Crystal, System, Theory, Remark, Ionisation potential averaged over the two faces [eV], χ (mean of both faces) [eV], Calculated bandgap (counting any surface states) [eV]
freestanding (100)-oriented monoclinic ZrO2 (P21/c) thin film with a thickness of 6 cation layers, "at +1.5% biaxial strain, bare", r2SCAN+rVV10, not checked against measurements; the k-mesh can miss a band edge, 7.55, 3.67, 3.88